Computed values

* amorphous SiO2 with 4.1 OH per nm², etch step (*O)SiF3 + H2O(g) + H2O(g) → *OH + H2O(g) + SiF3(OH)(g) (H2O breaking the last Si-O back bond, with a second H2O as the proton's relay; once the site has reacted with 2 HF), at the Si that starts bonded to F at 1.56, F at 1.57, F at 1.57 and O at 1.60 Å, whose 1.60 Å bond breaks, 1.45 nm² cell: RPBE//r²SCAN+rVV10 (remark: not checked against measurements; one patch of a glass that a learned potential made; one site of one small amorphous model; the surface is metastable, as it has a lower form) co-adsorption energy of both molecules before reaction (negative if bound) -0.19 eV, reaction energy (from the separated reactants to the separated products) -0.13 eV, reaction energy (from the separated reactants to the adsorbed products, before desorption) -0.07 eV, desorption energy of both gaseous products -0.06 eV
* β-Si3N4(0001) with 6.0 NH2 and 6.0 NH per nm², reaction N-Hf(C5H5)(NMe2)2* + NH3 + NH3 → N-Hf(C5H5)(NH2)(NMe2)* + HNMe2 + NH3 (co-reactant's ligand exchange; following N-H* + HfCp(NMe2)3 → N-Hf(C5H5)(NMe2)2* + HNMe2; the grafted Hf is bonded to one NH of the surface), 1.50 nm² cell: r²SCAN+rVV10 (remark: not checked against measurements) co-adsorption energy of both molecules before reaction (negative if bound) -0.80 eV, reaction energy (from the separated reactants to the separated products) 0.10 eV, reaction energy (from the separated reactants to the separated products, at the best site found) -0.15 eV, reaction energy (from the separated reactants to the adsorbed products, before desorption) -0.38 eV, desorption energy of both gaseous products 0.48 eV
* Si(100)-(2×1), with one H on each dimer atom, etch step (*Si)2SiF2 + HF(g) + HF(g) → (*Si)SiF3 + *SiH + HF(g) (HF breaking the Si-Si back bond, with a second HF as the proton's relay; once the site has reacted with 1 HF), 1.18 nm² cell: rev-vdW-DF2//r²SCAN+rVV10 (remark: not checked against measurements) co-adsorption energy of both molecules before reaction (negative if bound) -0.61 eV
* fluorinated α-Al2O3(0001), with 15.3 bridging F per nm², etch step *AlF3 + *O + HF(g) + H2O(g) → *AlF3-F + *O-H + H2O(g) (HF splitting its H-F bond over AlF3 and O, with H2O as the proton's relay), 1.37 nm² slab model: HSE06-D3(BJ)//r²SCAN+rVV10 (remark: not checked against measurements) co-adsorption energy of both molecules before reaction (negative if bound) -0.67 eV
* Ge(100)-(2×1), with one H on each dimer atom, etch step (*Ge)2(*GeH)GeH + H2O(g) + H2O(g) → (*Ge)2GeH(OH) + *GeH2 + H2O(g) (H2O breaking the Ge-Ge dimer bond, with a second H2O as the proton's relay), 1.28 nm² cell: rev-vdW-DF2//r²SCAN+rVV10 (remark: not checked against measurements) co-adsorption energy of both molecules before reaction (negative if bound) -0.54 eV, reaction energy (from the separated reactants to the separated products) 0.09 eV, reaction energy (from the separated reactants to the adsorbed products, before desorption) -0.26 eV, desorption energy of the gaseous product 0.34 eV
* OH-terminated 4H-SiC(0001) (one OH per surface Si atom), etch step (*C)3Si(OH) + H2O(g) + H2O(g) → (*C)2Si(OH)2 + *CH + H2O(g) (H2O breaking the Si-C back bond, with a second H2O as the proton's relay), 0.98 nm² slab model: HSE06-D3(BJ)//r²SCAN+rVV10 (remark: not checked against measurements; on the hexagonally stacked one of this polytype's two terraces) co-adsorption energy of both molecules before reaction (negative if bound) -0.98 eV, reaction energy (from the separated reactants to the separated products) 2.08 eV, reaction energy (from the separated reactants to the separated products, at the best site found) 1.81 eV, reaction energy (from the separated reactants to the adsorbed products, before desorption) 1.59 eV
* (100) surface of Si0.5Ge0.5 in the 2×1 reconstruction with one H at each end of every dimer, etch step (*Si)2Ge(OH)2 + H2O(g) + H2O(g) → (*Si)Ge(OH)3 + *SiH + H2O(g) (H2O breaking the Ge-Si back bond, with a second H2O as the proton's relay; once the site has reacted with 1 H2O), 1.22 nm² slab cell, reaction at the Ge with starting bonds of 1.79 and 1.81 Å to O and 2.40 and 2.41 Å to Si, of which the 2.40 Å one is cleaved: r²SCAN+rVV10 (remark: not checked against measurements; one random arrangement of the alloy) co-adsorption energy of both molecules before reaction (negative if bound) -1.12 eV, reaction energy (from the separated reactants to the separated products) 0.02 eV, reaction energy (from the separated reactants to the separated products, at the best site found) -0.06 eV, reaction energy (from the separated reactants to the adsorbed products, before desorption) -0.48 eV, desorption energy of the gaseous product 0.50 eV